Calculated properties

clean Pt(111), one impact of a neutral 6.8 eV Xe atom, target at 0 K, bombarded at 30° to the normal, line of incidence 0.85 and 1.93 Å from two Pt atoms in the top surface plane, depth zero at the highest host atom, negative on the vacuum side by r2SCAN molecular dynamics (remark: one trajectory, not a mean) -> depth of the projectile (at 160.5 fs) -1.97 Å, depth of the projectile (at 196.5 fs) -2.52 Å, depth of the projectile (at 232.5 fs) -3.10 Å, depth of the projectile (at 268.5 fs) -3.68 Å, depth of the projectile (at 304.5 fs) -4.25 Å
fluorinated (-111)-oriented surface of monoclinic-phase HfO₂ with fluorine at 18.3 atoms per square nanometre, one impact of a neutral 15 eV Ar atom, 0° off-normal, 0 K slab, initial line of flight 1.14 Å from F (1.0 Å above z = 0) and 1.30 Å from Hf (0.5 Å below), depth z positive into the slab from the outermost host atom by r2SCAN molecular dynamics (remark: one trajectory, not a mean) -> depth of the projectile (at 1.3 fs) -4.02 Å, depth of the projectile (at 8.9 fs) -3.37 Å, depth of the projectile (at 16.7 fs) -2.72 Å, depth of the projectile (at 25.1 fs) -2.09 Å, depth of the projectile (at 35.6 fs) -1.49 Å, depth of the projectile (at 52.1 fs) -0.94 Å
clean W(110), one impact of a neutral 35 eV Ar atom, normal incidence, aimed 0.1 Å from the topmost W atom, impact parameters 0.10 Å to top-layer W and 1.48 Å to W lying 2.1 Å below the top, slab temperature 0 K, depth measured from the topmost host atom (negative above it) by r2SCAN molecular dynamics (remark: one trajectory, not a mean) -> depth of the projectile (at 33 fs) -1.71 Å, depth of the projectile (at 40.4 fs) -2.36 Å, depth of the projectile (at 47.6 fs) -3.00 Å, depth of the projectile (at 54.7 fs) -3.64 Å
F-terminated Si(100)-(2×1) (one F per dimer atom), one impact of a neutral 25 eV Ar atom, incident along the normal, on a line that passes 1.28 Å from F 1.5 Å above the top and 1.26 Å from Si at the top, slab at 0 K, depths below the host's highest atom, negative above it by r2SCAN molecular dynamics (remark: one trajectory, not a mean) -> depth of the projectile (at 1.2 fs) -4.49 Å, depth of the projectile (at 7.1 fs) -3.84 Å, depth of the projectile (at 13.1 fs) -3.19 Å, depth of the projectile (at 19.3 fs) -2.55 Å, depth of the projectile (at 20.6 fs) -2.42 Å, depth of the projectile (at 26.2 fs) -1.92 Å